Computed values

With r²SCAN, we obtain for CrMgS₄Y (space group Imma) an electron mass (along a) of 0.68 m_e, an electron mass (along b) of 0.85 m_e and an electron mass (along c) of 2.3 m_e.
With r2SCAN+U, we obtain for MnH₂CPO₆ (space group C2/m) an electron mass (at 2° from a) of 12 m_e.
With r²SCAN, we obtain for GdCdSbO (space group P4/nmm) an electron mass (in the ab plane) of 1.4 m_e and an electron mass (along c) of 0.69 m_e.
With r2SCAN+U, we obtain for Cs₂UCl₆ (cesium hexachlorouranate(IV)) (space group P3̄m1) an electron mass (in the ab plane) of 9.6 m_e.
Calculations on Ba₂Np₃S₈ (space group C2/m) with r2SCAN+rVV10 yield an electron mass (along c) of 5.1 m_e and an electron mass (along b) of 17 m_e.
Calculations on Cl₂F₂SnTl₂ (space group I4/mmm) with r2SCAN+rVV10 yield an electron mass (in the ab plane) of 1.3 m_e and an electron mass (along c) of 0.39 m_e.
Calculations on C₁₂H₁₉NO₆ (space group P2₁) with r2SCAN+rVV10 yield an electron mass (along b) of 2.1 m_e, an electron mass (at 11° from a) of 30 m_e and an electron mass (at 11° from the normal to the ab plane) of 43 m_e.
With r2SCAN+rVV10, we obtain for AuS₃TlU (space group Cmcm) an electron mass (along a) of 2.7 m_e, an electron mass (along c) of 3.1 m_e and an electron mass (along b) of 7.6 m_e.
With r2SCAN+rVV10, we obtain for C₂H₆ClN₃OS (space group P2₁/c) an electron mass (at 13° from the normal to the ab plane) of 4.1 m_e, an electron mass (along b) of 5.0 m_e and an electron mass (at 13° from a) of 12 m_e.
With r2SCAN+rVV10, we obtain for C₁₈H₃₂N₈O₆PtS₄ (space group P1̄) an electron mass (at 12° from the normal to the ac plane) of 23 m_e.
Calculations on MnRb₂S₂Se (space group C2/m) with r2SCAN+rVV10 yield an electron mass (along b) of 1.5 m_e and an electron mass (at 10° from c) of 13 m_e.
With r2SCAN+rVV10, we obtain for C₁₀H₁₆Cl₆ (space group C2/c) an electron mass (along b) of 1.5 m_e and an electron mass (along a) of 2.2 m_e.
Calculations on AgBaF₆Hg (space group P1) with r²SCAN yield an electron mass (at 5° from [111]) of 14 m_e and an electron mass (at 14° from [10−1]) of 36 m_e.
Calculations on AlGaSe₆Zn₃ (space group R3) with r²SCAN yield an electron mass (in the ab plane) of 0.22 m_e and an electron mass (along c) of 0.16 m_e.
Calculations on MnNb₃O₂₄P₆ (space group P1) with r2SCAN+U yield an electron mass (at 2° from [011]) of 2.2 m_e, an electron mass (at 11° from [01−1]) of 11 m_e and an electron mass (at 11° from the normal to the bc plane) of 13 m_e.
Calculations on CaAl₂Si₂O₈ (CAS2) (space group P1̄) with r²SCAN yield an electron mass (at 14° from [10−1]) of 0.47 m_e, an electron mass (at 14° from b) of 0.49 m_e and an electron mass (at 17° from [101]) of 0.51 m_e.
Calculations on AgMg(SeO3)2 (space group C2/m) with r²SCAN yield an electron mass (along b) of 1.3 m_e, an electron mass (at 12° from the normal to the ab plane) of 23 m_e and an electron mass (at 12° from a) of 35 m_e.
Calculations on Cl₆CuPbRb (space group C2) with r2SCAN+rVV10 yield an electron mass (at 9° from the normal to the ab plane) of 21 m_e and an electron mass (along b) of 44 m_e.
With r²SCAN, we obtain for AcAl₃CaO₇ (space group P2₁) an electron mass (at 23° from [101]) of 0.42 m_e, an electron mass (along b) of 0.44 m_e and an electron mass (along [10−1]) of 0.47 m_e.
Calculations on Hg₃S₂ (space group Fdd2) with r2SCAN+rVV10 yield an electron mass (along b) of 0.37 m_e, an electron mass (along c) of 0.82 m_e and an electron mass (along a) of 1.7 m_e.
With r2SCAN+rVV10, we obtain for Ag₂LiSe₄V (space group I4̄2m) an electron mass (in the ab plane) of 0.72 m_e and an electron mass (along c) of 0.54 m_e.
Calculations on Ba₄CaO₁₅Zr₅ (space group Cmmm) with r²SCAN yield an electron mass (along a) of 0.56 m_e, an electron mass (along b) of 0.58 m_e and an electron mass (along c) of 0.60 m_e.
With r2SCAN+rVV10, we obtain for In3AsSe2S (space group Pmn21) an electron mass (along a) of 0.11 m_e, an electron mass (along c) of 0.14 m_e and an electron mass (along b) of 0.16 m_e.
With r²SCAN, we obtain for Ag₂BGaSe₄ (space group I4̄) an electron mass (in the ab plane) of 0.14 m_e and an electron mass (along c) of 0.13 m_e.